DFT results

Be4CdTe5 (space group I-4m2, tetragonal) by PET-MAD-S 1.6 (machine-learned potential) => elastic modulus C44 39.55 GPa, ν (Hill average) 0.244, longitudinal wave velocity of the polycrystalline aggregate 4.223 km s⁻¹, speed of sound (shear waves, polycrystal) 2.457 km s⁻¹, elastic-constant Debye temperature T_D 278.1 K
Zn3WN4 (space group I-42m) by PET-MAD-S 1.6 (machine-learned potential) => elastic modulus C44 92.04 GPa, ν (Hill average) 0.306, longitudinal wave velocity of the polycrystalline aggregate 5.765 km s⁻¹, speed of sound (shear waves, polycrystal) 3.045 km s⁻¹, elastic-constant Debye temperature T_D 441.6 K
NaLaTe2 (space group R-3m) by PET-OMat-S+D3(BJ) (machine-learned potential) => elastic modulus C44 19.34 GPa, ν (Hill average) 0.268, longitudinal wave velocity of the polycrystalline aggregate 3.249 km s⁻¹, speed of sound (shear waves, polycrystal) 1.829 km s⁻¹, elastic-constant Debye temperature T_D 188.8 K
Be3Cd2S2Te3 (space group R3m, rhombohedral) by PET-OMAD-S+D3(BJ) (machine-learned potential) => elastic modulus C44 20.62 GPa, ν (Hill average) 0.330, longitudinal wave velocity of the polycrystalline aggregate 4.178 km s⁻¹, speed of sound (shear waves, polycrystal) 2.103 km s⁻¹, elastic-constant Debye temperature T_D 249.5 K
Zn2Ag2Eu (space group I4/mmm, tetragonal) by SevenNet-l3i5 (machine-learned potential) => elastic modulus C44 20.33 GPa, ν (Hill average) 0.394, longitudinal wave velocity of the polycrystalline aggregate 3.082 km s⁻¹, speed of sound (shear waves, polycrystal) 1.291 km s⁻¹, elastic-constant Debye temperature T_D 156.7 K
AgIn2Ni3 (space group P6/mmm, hexagonal) by MACE-MPA-0 (machine-learned potential) => elastic modulus C44 32.78 GPa, ν (Hill average) 0.338, longitudinal wave velocity of the polycrystalline aggregate 4.120 km s⁻¹, speed of sound (shear waves, polycrystal) 2.039 km s⁻¹, elastic-constant Debye temperature T_D 263.3 K
TiWCu (space group I4mm) by SevenNet-l3i5 (machine-learned potential) (remark: doubtful: it relaxed to a cell whose proportions differ from the given one's by over 8%) => elastic modulus C44 70.32 GPa, ν (Hill average) 0.342, longitudinal wave velocity of the polycrystalline aggregate 4.027 km s⁻¹, speed of sound (shear waves, polycrystal) 1.972 km s⁻¹, elastic-constant Debye temperature T_D 268.4 K
GaIn4P3As2 (space group R3m, rhombohedral) by DFT (PBEsol) => elastic modulus C44 27.92 GPa, ν (Hill average) 0.289, estimated Vickers hardness (empirical correlation) 4.706 GPa, longitudinal wave velocity of the polycrystalline aggregate 4.565 km s⁻¹, speed of sound (shear waves, polycrystal) 2.486 km s⁻¹, elastic-constant Debye temperature T_D 280.8 K
HgZnSeTe (space group P3m1, trigonal) by DFT (PBEsol) => elastic modulus C44 15.31 GPa, ν (Hill average) 0.342, longitudinal wave velocity of the polycrystalline aggregate 3.227 km s⁻¹, speed of sound (shear waves, polycrystal) 1.579 km s⁻¹, elastic-constant Debye temperature T_D 173.4 K
ZrSi2Ge (space group I4/mmm, tetragonal) by PET-OMAD-S (machine-learned potential) => elastic modulus C44 22.51 GPa, ν (Hill average) 0.352, longitudinal wave velocity of the polycrystalline aggregate 5.513 km s⁻¹, speed of sound (shear waves, polycrystal) 2.632 km s⁻¹, elastic-constant Debye temperature T_D 349.1 K
PbCuTi2 (space group P4/mmm, tetragonal) by PET-OMat-S (machine-learned potential) => elastic modulus C44 76.66 GPa, ν (Hill average) 0.306, longitudinal wave velocity of the polycrystalline aggregate 4.284 km s⁻¹, speed of sound (shear waves, polycrystal) 2.266 km s⁻¹, elastic-constant Debye temperature T_D 291.2 K
Cr3Ta4 (space group P6/mmm, hexagonal) by PET-OMat-S (machine-learned potential) => elastic modulus C44 85.52 GPa, ν (Hill average) 0.316, longitudinal wave velocity of the polycrystalline aggregate 5.075 km s⁻¹, speed of sound (shear waves, polycrystal) 2.632 km s⁻¹, elastic-constant Debye temperature T_D 351.7 K
Mn2SiMoC4 (space group P3m1, trigonal) by PET-OMat-S (machine-learned potential) => elastic modulus C44 29.76 GPa, ν (Hill average) 0.382, longitudinal wave velocity of the polycrystalline aggregate 7.393 km s⁻¹, speed of sound (shear waves, polycrystal) 3.234 km s⁻¹, elastic-constant Debye temperature T_D 487.8 K
CaAuZn2Sn (space group I4mm) by MACE-MPA-0 (machine-learned potential) => elastic modulus C44 19.90 GPa, ν (Hill average) 0.372, longitudinal wave velocity of the polycrystalline aggregate 3.141 km s⁻¹, speed of sound (shear waves, polycrystal) 1.417 km s⁻¹, elastic-constant Debye temperature T_D 169.8 K
LaMo2Ga2C (space group P4/mmm) by PET-OMAD-S (machine-learned potential) => elastic modulus C44 64.67 GPa, ν (Hill average) 0.286, longitudinal wave velocity of the polycrystalline aggregate 5.503 km s⁻¹, speed of sound (shear waves, polycrystal) 3.010 km s⁻¹, elastic-constant Debye temperature T_D 390.8 K
PbRb2Se2O8 (space group R-3m, rhombohedral) by MACE-MPA-0 (machine-learned potential) => elastic modulus C44 14.06 GPa, ν (Hill average) 0.295, longitudinal wave velocity of the polycrystalline aggregate 3.114 km s⁻¹, speed of sound (shear waves, polycrystal) 1.679 km s⁻¹, elastic-constant Debye temperature T_D 214.6 K
CoNbGe (space group P6_3mc, hexagonal) by SevenNet-l3i5 (machine-learned potential) => elastic modulus C44 72.09 GPa, ν (Hill average) 0.340, longitudinal wave velocity of the polycrystalline aggregate 5.582 km s⁻¹, speed of sound (shear waves, polycrystal) 2.747 km s⁻¹, elastic-constant Debye temperature T_D 375.8 K
ScY2CuN (space group P4/mmm, tetragonal) by PET-OMAD-S (machine-learned potential) => elastic modulus C44 52.34 GPa, ν (Hill average) 0.244, longitudinal wave velocity of the polycrystalline aggregate 5.608 km s⁻¹, speed of sound (shear waves, polycrystal) 3.261 km s⁻¹, elastic-constant Debye temperature T_D 403.4 K
Zn3CdS3Se (space group P3m1, trigonal) by Stillinger-Weber (force field) => elastic modulus C44 33.48 GPa, ν (Hill average) 0.302, longitudinal wave velocity of the polycrystalline aggregate 5.256 km s⁻¹, speed of sound (shear waves, polycrystal) 2.798 km s⁻¹, elastic-constant Debye temperature T_D 333.1 K
V3CrSe8 (space group P-3m1) by rVV10 (remark: doubtful) => elastic modulus C44 13.71 GPa, ν (Hill average) 0.249
Cd6SSe2Te3 (space group P3m1, trigonal) by DFT (PBEsol) => elastic modulus C44 11.93 GPa, ν (Hill average) 0.364, longitudinal wave velocity of the polycrystalline aggregate 3.381 km s⁻¹, speed of sound (shear waves, polycrystal) 1.563 km s⁻¹, elastic-constant Debye temperature T_D 167.8 K
Ga6NP4As (space group P3m1, trigonal) by GFN1-xTB (tight binding) => elastic modulus C44 31.13 GPa, ν (Hill average) 0.279, estimated Vickers hardness (empirical correlation) 5.351 GPa, longitudinal wave velocity of the polycrystalline aggregate 5.294 km s⁻¹, speed of sound (shear waves, polycrystal) 2.932 km s⁻¹, elastic-constant Debye temperature T_D 351.4 K
Ga6P4AsSb (space group P3m1, trigonal) by PET-OMAD-S (machine-learned potential) => elastic modulus C44 32.60 GPa, ν (Hill average) 0.267, estimated Vickers hardness (empirical correlation) 5.700 GPa, longitudinal wave velocity of the polycrystalline aggregate 5.027 km s⁻¹, speed of sound (shear waves, polycrystal) 2.835 km s⁻¹, elastic-constant Debye temperature T_D 336.3 K
PdBaO3 (space group P6_3mc, hexagonal) by MACE-MPA-0 (machine-learned potential) => elastic modulus C44 16.75 GPa, ν (Hill average) 0.302, longitudinal wave velocity of the polycrystalline aggregate 4.046 km s⁻¹, speed of sound (shear waves, polycrystal) 2.157 km s⁻¹, elastic-constant Debye temperature T_D 285.2 K